Calculated properties

Ge19Sr4Zn4(310) surface in #217 | r2SCAN meta-GGA | E_surf 0.83 J/m²
CuBe3 in R3m, (10-17) surface | r2SCAN meta-GGA | E_surf 2.49 J/m²
Al2CS(101) surface in #122 | r2SCAN meta-GGA (remark: may be polar) | E_surf 1.83 J/m²
La2O2Te(001) surface in #139 | r2SCAN meta-GGA (remark: may be polar) | E_surf 1.62 J/m²
Ag8Ga7Mg16PS31Sn(11-1) surface in #8 | r2SCAN meta-GGA | E_surf 0.57 J/m²
Bi2Ca2O7(11-1) surface in #15 | r2SCAN meta-GGA | E_surf 1.05 J/m²
Ge2Si(001) surface in #139 | r2SCAN meta-GGA | E_surf 0.97 J/m²
Ga6LaPd(102) surface in #123 | r2SCAN meta-GGA | E_surf 0.96 J/m²
Ba5FO12V3 apatite(0001) surface | r2SCAN meta-GGA | E_surf 0.49 J/m²
ClLaS(001) surface in #129 | r2SCAN meta-GGA | E_surf 0.44 J/m²
B20Ge3Si5(11-4) surface in #1 | r2SCAN meta-GGA | E_surf 2.27 J/m²
In8MoOP15Sn3Zn4(102) surface in #6 | r2SCAN meta-GGA | E_surf 0.76 J/m²
Cu3NbO4(110) surface in #121, same orientation, cut at a different position | r2SCAN meta-GGA (remark: perhaps lowered by a distortion) | E_surf 0.52 J/m²
KRh3O6 in Cmcm, (001) surface | r2SCAN meta-GGA | E_surf 0.34 J/m²
Ir4SiTe7 in R3, (11-20) surface | r2SCAN meta-GGA | E_surf 0.68 J/m²
Ba5Ge3O in P4/ncc, (102) surface | r2SCAN+rVV10 | E_surf 0.61 J/m²